Simulation summary

crystal; space group; system; functional; remark; migration energy for three-dimensional diffusion [eV]; solution energy at the highest saddle point, relative to bulk Cr [eV]
WN; Pm3̄m, No. 221; interstitial chromium (Crᵢ) diffusion; RPBE on r²SCAN geometries; not checked against measurements; 5.71; 5.37